DFT results

LiHgSeH (R-3m) was studied in hybrid DFT (HSE06), where its heat of formation equals -0.35 eV atom⁻¹. Sc2Ni2Ge3 (Cmcm) was studied in DFT (PBEsol) (remark: without LO-TO splitting), where its highest-frequency Γ mode without LO–TO splitting equals 301 1/cm. Within GAM, ZrZnPbAl (Pmmm) is found to have a DOS within ~0.2 eV of EF of 0.456 states/eV per atom. KGaGeO4 (I-4) was studied in DFT (r2SCAN), where its computed minimum direct band gap equals 4.275 eV. Mg3BN3 (P4/mmm) (+2% biaxial strain in the (001) plane) was studied in DFT (LDA), where its E_strained − E_unstrained equals 6.893 meV atom⁻¹ and its mean in-plane stress σ∥ (positive = tensile) equals 5.475 GPa. Within v2-sregTM, NbSnS2Se2 (P-3m1) (+1% biaxial strain in the (0001) plane, other dimensions held) is found to have a DOS within ~0.2 eV of EF of 0.386 states/eV per atom. VMoAlGe3 (Cm) (on the lattice of VMoSiGe3) was studied in DFT (LDA), where its computed band gap equals 0.00 eV. Within DFT (r2SCAN), CaIr2In2 (I4/mmm) (+1% uniaxial strain along [001]) is found to have a mean strain normal to the load axis of -0.462 %. BaHfAsPO8 (Cm) was studied in DFT (PBEsol) (remark: doubtful), where its me* equals 1.56 m_e. Within DFT (PBEsol), Li3AuTe2 (I4_132) is found to have a heat of formation of -0.75 eV atom⁻¹. Within HSEsol+SOC, Al2SiSe (R-3m) is found to have a computed band gap of 0.00 eV. Co5Al (P-62m) (at 8 GPa) was studied in SOGGA11, where its V/N equals 11.2 Å³/atom. In2B2PSb3 (R3m) was studied in PET-OMAD-S (machine-learned potential), where its V/N equals 22.1 Å³/atom. Within hybrid DFT (HSE06), In2O2Te (I4/mmm) is found to have a V/N of 17.5 Å³/atom. Within evGW0@r2SCAN, ordered MgMo0.75W0.25N2 (Imm2) (-2% biaxial strain in the (001) plane) is found to have a computed minimum direct band gap of 2.093 eV. Within DFT (PBEsol), Ta4Pd (I4/m) (at 2.5 GPa) is found to have a DOS within ~0.2 eV of EF of 0.880 states/eV per atom. Y2Zn17 (R-3m) (+1.2% biaxial strain in the (0001) plane) was studied in DFT (r2SCAN), where its out-of-plane strain ε⊥ for the (0001) orientation equals -0.508 %. PbGe3SSe3 (Cm) was studied in DFT (PBEsol), where its mass density equals 6.289 g/cm³, its mean distance to the closest neighbouring atom equals 2.657 angstrom, its length of lattice vector a equals 13.49 angstrom, its lattice parameter b equals 3.974 angstrom, its unit-cell edge length c equals 6.936 angstrom and its β (conventional cell) equals 99.74 deg. Within r2SCAN+D3(BJ), Ga2ScB3N6 (P-62m) (on the lattice of Ga2AlB3N6) (remark: doubtful) is found to have a me* of 1.25 m_e. Within hybrid DFT (HSE06), Cu2CdGeTe4 (C2) is found to have a computed band gap of 0.47 eV. Within DFT (PBEsol), ordered HgSe0.125Te0.875 (Pmm2) is found to have a bulk modulus K of 43 GPa. VSnO4 (Pmn21) was studied in TM (remark: doubtful: it includes the strain energy of another functional's geometry), where its heat of formation equals -2.02 eV atom⁻¹. Within MACE-MPA-0 (machine-learned potential), ordered Ca2IrNiAl0.5Ga0.5 (C2) is found to have a heat of formation of -0.51 eV atom⁻¹. ordered Hg0.4Cd0.6Se0.6Te0.4 (Cm) was studied in hybrid DFT (HSE06), where its computed band gap equals 0.65 eV. ordered In0.375Ga0.125Al0.5Sb0.125As0.875 (Pm) was studied in DFT (r2SCAN), where its V/N equals 25.6 Å³/atom. ordered CdGe0.5Si0.5P2 (I-4) was studied in DFT (PBEsol), where its computed band gap equals 1.26 eV. MgTi2O4 spinel (Fd-3m) (-3.6% biaxial strain in the (111) plane) was studied in SOGGA, where its DOS within ~0.4 eV of EF equals 0.563 states/eV per atom, its E_strained − E_unstrained equals 24.02 meV atom⁻¹ and its mean in-plane stress σ∥ (positive = tensile) equals -9.768 GPa. CsCl-type CsBr (Pm-3m) (-1.6% biaxial strain in the (110) plane) was studied in DFT (r2SCAN), where its me* equals 0.32 m_e. Sn8Ge7Si (P3m1) (+1.5% biaxial strain in the (11-20) plane) was studied in DFT (LDA), where its computed band gap equals 0.00 eV. FePdNi6 (P4/mmm) was studied in DFT (r2SCAN), where its vL (polycrystal) equals 5.896 km/s, its speed of sound (shear waves, polycrystal) equals 3.109 km/s and its θD^el equals 461.1 K. Within r2SCAN+D3(BJ), C6F4I2 (P2_1/c) is found to have a computed minimum direct band gap of 3.242 eV. GePBr (P6_3mc) (at 3 GPa) was studied in r2SCAN+D3(BJ) (remark: without LO-TO splitting), where its highest-frequency Γ mode without LO–TO splitting equals 372 1/cm.